First-principles data

With PBEsol, we obtain for orthorhombic W<sub>2</sub>Ru<sub>2</sub>Cu<sub>3</sub>Ni (space group Fmmm, orthorhombic) a heat of formation of 0.21 eV atom⁻¹.
Calculations on a neutral Pd-on-Au antisite in Pd7Au2 (space group P-31m) (27-atom cell) with HSE06 yield a density of states within about 0.4 eV of the Fermi energy of 1.085 states/eV per atom.
Calculations on monoclinic Si<sub>2</sub>GeN<sub>4</sub> (space group P2<sub>1</sub>/m, monoclinic) with rev-vdW-DF2 yield a calculated smallest direct gap of 3.792 eV.
Calculations on Sc3BiS6 (space group P21/m) with r2SCAN+rVV10 yield a heat of formation of -1.82 eV atom⁻¹.
In the lab, undoped Y3Sc2Al3O12 (garnet, Ia-3d) shows a band gap of 6.0 eV (298 K). Calculations on the point defect Sc<sub>Al</sub><sup>0</sup> in YSAG (yttrium scandium aluminum garnet) (80-atom supercell) with PBEsol yield a calculated widest DOS gap near the Fermi level E<sub>F</sub> of 4.532 eV and a calculated E<sub>LUMO</sub> − E<sub>HOMO</sub> of 4.532 eV.
Calculations on Nb substituting for Mo (8-fold site) in TaMo4 (space group I4/mmm) (1 in 20) with r2SCAN yield an energy of substitution of -0.30 eV.
With r2SCAN, we obtain for orthorhombic NiSn<sub>4</sub> (space group Ccce, orthorhombic) a density of states within about 0.4 eV of the Fermi energy of 0.406 states/eV per atom.
Calculations on the (100) surface of Cs2TlCl5 (space group I4mm) (19.3 Å film) with r2SCAN+SOC (remark: doubtful: it includes the strain energy of another functional's geometry) yield a surface formation energy of 0.11 J/m².
Calculations on tetragonal V<sub>2</sub>Pt<sub>3</sub>Zn (space group P4/mmm, tetragonal) with SOGGA yield a density of states within about 0.2 eV of the Fermi energy of 0.586 states/eV per atom.
With PET-MAD-S 1.6 (machine-learned potential), we obtain for the point defect Cu<sub>Pt</sub> (site 1 of 4) in tetragonal RuPt<sub>9</sub>Pd<sub>2</sub> (space group P4/mmm, tetragonal) (substituted fraction x = 1/18) an energy of substitution of -0.36 eV.
Calculations on tetragonal Ru<sub>2</sub>CoAl<sub>2</sub> (001) (space group I4/mmm, tetragonal) (14.0 Å thick layer) with r2SCAN yield an average nearest-neighbour interatomic distance of 2.514 angstrom, a film thickness measured between the outermost atomic centers of 12.24 angstrom and a minimum nearest-neighbour distance of 2.467 angstrom.
Calculations on the point defect Al<sub>i</sub><sup>0</sup> in tetragonal IrAl<sub>5</sub> (space group I4/mcm, tetragonal) (Ir-rich limit, 24-atom supercell) with PBEsol yield an E<sub>form</sub> of 1.79 eV.
Calculations on the point defect Zn<sub>In</sub> (site 1 of 4) in trigonal In<sub>2</sub>AlP<sub>2</sub>As (space group P3m1, trigonal) (substituted fraction x = 1/16) with r2SCAN yield a lattice constant a of 4.092 angstrom, a length of lattice vector c of 20.26 angstrom, a ⟨d⟩ from the doped site to its 4 NNs of 2.418 angstrom and a relative variation of the volume per atom of -1.129 %.
Calculations on the point defect Au<sub>Ag</sub> (3-fold site) in monoclinic Ag<sub>3</sub>SiF<sub>7</sub> (space group Cm, monoclinic) (substituted fraction x = 1/9) with PBEsol yield a lattice constant a of 8.806 angstrom, a unit cell dimension b of 7.038 angstrom, a length of lattice vector c of 5.810 angstrom, a d<sub>avg</sub> (doped site to nearest atom) of 1.988 angstrom and a relative variation of the volume per atom of 2.492 %.
Calculations on the (11-20) surface of BaPdAgZn (space group R3m) (11.2 Å film) with OFR2 (remark: doubtful: it includes the strain energy of another functional's geometry) yield a surface formation energy of 0.78 J/m².
With v2-sregTM, we obtain for the (110) surface of MoPt2 (space group Immm) (13.5 Å film) a density of states within about 0.2 eV of the Fermi energy of 0.721 states/eV per atom.
With HSE06, we obtain for rhombohedral V<sub>4</sub>Mo<sub>3</sub> (0001) (space group R-3m, rhombohedral) (6.2 Å thick layer) (remark: doubtful: it includes the strain energy of another functional's geometry) a surface formation energy of 3.47 J/m².
Calculations on trigonal GaSiO<sub>3</sub> (11-20) (space group P-31m, trigonal) (4.7 Å thick layer) with HSEsol (remark: doubtful: the cells may differ in a second way, such as a distortion that only some of them made, so their differences needn't come from the stated change) yield a conduction band minimum below the vacuum level of 3.17 eV.
With PET-OMat-S (machine-learned potential), we obtain for the point defect V<sub>Y</sub><sup>0</sup> in tetragonal Y<sub>2</sub>CrAgC (space group P4/mmm, tetragonal) (30 atoms per supercell, pure elements as reference) an E<sub>form</sub> of 3.42 eV.
Calculations on rhombohedral Pt<sub>2</sub>CuIn<sub>4</sub> (10-11) (space group R-3m, rhombohedral) (7.4 Å thick layer) with HSE06 yield an electron work function of 4.05 eV.
With PBEsol, we obtain for tetragonal In<sub>5</sub>Sn<sub>3</sub> (space group P4/mmm, tetragonal) a density of states within about 0.4 eV of the Fermi energy of 0.467 states/eV per atom.
Calculations on Rh substituting for Co (site 2 of 3) in Ir2Co5 (space group R-3m) (20% Rh) with LDA yield a density of states within about 0.4 eV of the Fermi energy of 1.471 states/eV per atom, a spin polarization ratio near the Fermi energy of -10.74 %, a net spin magnetisation per cell of 5.798 Bohr magnetons and a maximum site-projected spin moment of 1.470 Bohr magnetons.
Calculations on a 2D slab of trigonal phosphorus (space group P-3m1, trigonal) (layer count 3) with HSE06+D3(BJ) yield a conduction band minimum below the vacuum level of 4.36 eV.
With PET-OMAD-S (machine-learned potential), we obtain for NbPt4Pd2 (space group C2/m) a bulk modulus of 243 GPa.